PBEsol predicts that Vac_Cs× in CsTeSeO6 (Imma) (vs. pure elements, 36 atoms/cell) (remark: doubtful: it includes the strain energy of another functional's geometry) has a formation energy of 5.0 eV.
PBEsol gives Vac_P× in ordered In0.5Ga0.5P0.5Sb0.5 (P2221) (vs. pure elements, 32 atoms/cell) (remark: doubtful: it includes the strain energy of another functional's geometry) a formation energy of 2.0 eV.
PBEsol predicts that Ni_Zn× in ZnNiLa2O6 (R-3) (vs. pure elements, 40 atoms/cell) (remark: doubtful) has a formation energy of 0.9 eV.
PET-MAD-S 1.6 (machine-learned potential) gives a neutral Pt vacancy in 1T-PtSe2 (P-3m1) (27-atom cell, Se-rich) (remark: doubtful: it includes the strain energy of another functional's geometry) a formation energy of 0.9 eV.
vdW-DF-cx gives a neutral C vacancy in K2PdC2 (P-3m1) (30-atom cell, from the pure elements) (remark: doubtful: it includes the strain energy of another functional's geometry) a formation energy of 3.1 eV.
PBE predicts that Vac_Ga× (site 4 of 4) in ordered In0.5Ga0.5As (Pm) (vs. pure elements, 32 atoms/cell) (remark: doubtful: it includes the strain energy of another functional's geometry) has a formation energy of 2.5 eV.
TPSS predicts that Ge_S× in a sheet of germanium(II) sulfide (supercell size: 32 atoms, chemical potential limit: S-rich) (remark: doubtful: it includes the strain energy of another functional's geometry) has a formation energy of 2.8 eV.
PBE predicts that a neutral B vacancy (next to 3 N) in B3N2P (P3m1) (24-atom cell, from the pure elements) (remark: doubtful: it includes the strain energy of another functional's geometry) has a formation energy of 3.1 eV.
PBEsol predicts that Rb_i× in BiRbTe2 (P63/mmc) (vs. pure elements, 32 atoms/cell) (remark: doubtful) has a formation energy of 0.6 eV.
optB88-vdW gives H_i× in 1T-hafnium(IV) sulfide (P-3m1) (supercell size: 27 atoms, chemical potential limit: S-rich) (remark: doubtful: it includes the strain energy of another functional's geometry) a formation energy of 0.9 eV.
PBE predicts that Vac_Zr× (site 1 of 2) in MoZr4C5 (R-3m) (vs. pure elements, 30 atoms/cell) has a formation energy of 7.2 eV.
PBE predicts that Pt_Br× in potassium bromoplatinite (P4/mmm) ((001) biaxial strain ε = +2.4% (indexed on the ordered crystal's axes), 28 atoms per cell, elemental reference states) has a formation energy of 4.6 eV.
PBE+D3(BJ) gives a neutral Se vacancy (site 2 of 2) in a sheet of Ga6Se3Te2S (36-atom cell, from the pure elements) (remark: doubtful: it includes the strain energy of another functional's geometry) a formation energy of 2.8 eV.
PBEsol predicts that a neutral Te vacancy (next to 3 Cd and 3 Mg) in CdMg4SeTe4 (R-3m) (30-atom cell, from the pure elements) has a formation energy of 2.1 eV.
PET-OMat-S (machine-learned potential) gives Bi_Na× in Bi3Na (P63/mmc) (supercell size: 24 atoms, chemical potential limit: Bi-rich) (remark: doubtful: it relaxed to a cell whose proportions differ from the given one's by over 8%) a formation energy of 1.2 eV.
PBE gives Vac_P× (next to 3 Ag and 6 Ca) in Ag3Ca3AsP2 (P3) (vs. pure elements, 27 atoms/cell) a formation energy of 3.2 eV.